The band of the twist of NH2 bonded to N and Rh (mixed with the rock of NH2 bonded to N and Rh; one mode per cell) at the reacting site after the step N2H4 → NHNH2* + H* (N2H4 dissociates at a bond to H) on Rh(111) with no preadsorbed species (1.0 nm² cell) was studied in DFT (PBEsol) (remark: such values missed their lab check in r2SCAN+rVV10; the product may have lower forms), where its harmonic vibrational frequency equals 1178 cm-1. The band of the C-C stretch of CH3 bonded to C (one mode per cell) at the reacting site after the step O-MoCl4* + AlEt3 → O-MoEtCl3* + AlEt2Cl (earlier: MoCl5 binds at O-H and loses Cl as HCl) on OH-terminated α-cristobalite SiO₂(101) with 4.9 single Si-OH groups per nm² (1.6 nm² cell) was studied in rev-vdW-DF2 (remark: such values missed their lab check in r2SCAN+rVV10; the product may have lower forms), where its harmonic vibrational frequency equals 972 cm-1.